DFT results

We ran r²SCAN on SrRu2P2 (I4/mmm) and found that its formation energy per atom is -1.0 eV per atom. When HfPb2GeO8 (#35) is calculated with GGA-PBEsol, the bulk modulus B is 176 GPa. When niobium disulfide (#166) (pressurized to 0.5 GPa) is calculated with LDA, the mean atomic volume is 18 Å^3/atom. When Ag2Al2SSe3 (C2) is calculated with GGA-PBEsol, the mean atomic volume is 23 Å^3/atom. We ran HSE on WTi2Si6 (C222) (remark: doubtful: it includes the strain energy of another functional's geometry) and found that its formation energy per atom is -0.5 eV per atom. We ran GGA-PBEsol on AgPdIn2Bi2 (F222) and found that its mean atomic volume is 23 Å^3/atom. We ran PET-OMat-S (machine-learned potential) on Mn2FePd (#25) (pressurized to 4 GPa) and found that its minimum optical phonon frequency ω_min at the Γ point (imaginary modes negative) is 126.7 cm-1. We ran WC on MgLaNS (#160) (remark: doubtful) and found that its hole conductivity effective mass (directional harmonic mean) is 0.953 mₑ. We ran HISS on Ca3Mg (Pm-3m) and found that its mean density of states in a window of roughly ±0.2 eV centred on E_F is 0.797 states/eV per atom. When Fe2RuCd3 (#123) is calculated with HSE, the total magnetic moment per atom is 1.1 μB/atom. We ran HISS on Hg2Cd2S3Te (#160) (remark: doubtful: the gap is so narrow that the bands may be inverted) and found that its hole conductivity effective mass (directional harmonic mean) is 0.152 mₑ. We ran Stillinger-Weber (force field) on CdHgZn2Se4 (#160) and found that its mean atomic volume is 25 Å^3/atom. When MgSc2In (#63) is calculated with WC, the mean density of states in a window of roughly ±0.2 eV centred on E_F is 0.813 states/eV per atom. When V2Se3Te (P-6m2) is calculated with HSE06+D3(BJ), the formation energy per atom is -0.7 eV per atom. We ran HSE on BaSrCa2S4 (Cmmm) and found that its hole conductivity effective mass (directional harmonic mean) is 0.526 mₑ and its BaSr3S4–BaCa3S4 mixing energy (Cmmm endmembers as reference) is 31.73 meV atom⁻¹. We ran LDA on CoPdNi4 (#65) and found that its total magnetic moment per atom is 0.8 μB/atom. When Ti3LiAl2 (#65) is calculated with GGA-PBEsol (remark: without LO-TO splitting), the ω_max(Γ) is 437 cm-1. We ran OFR2 on Zr2PdNi3Al2 (#156) and found that its mean density of states in a window of roughly ±0.2 eV centred on E_F is 0.663 states/eV per atom. When Li6S2Se (#139) ((001)-plane biaxial strain: +1.5%) is calculated with r²SCAN, the unit cell dimension a is 4.152 Å, the lattice constant c is 17.28 Å, the ρ_calc is 2.059 g cm⁻³, the mean nearest-neighbour (NN) spacing is 2.514 Å, the d_min(S–first shell) is 2.506 Å and the maximum distance from S to its first-shell neighbors is 2.510 Å. We ran PET-OMAD-S (machine-learned potential) on CdCu6In (#187) (remark: without LO-TO splitting) and found that its ω_max(Γ) is 227 cm-1. When vanadium monoxide (#129) (applied [100]–[001] shear of +1.5%) is calculated with GGA-PBEsol, the calculated bandgap energy is 0.0 eV. When SrAg2GaIn (#44) is calculated with PET-OMAD-S (machine-learned potential) (remark: doubtful: it relaxed to a cell whose proportions differ from the given one's by over 8%), the mean atomic volume is 23 Å^3/atom. When CaLaAgCu (F-43m) is calculated with r²SCAN, the mean atomic volume is 25 Å^3/atom. When iron tetrafluoride (#65) is calculated with rVV10 (remark: not the ground state; doubtful: two programs disagree under rVV10), the mean atomic volume is 13 Å^3/atom.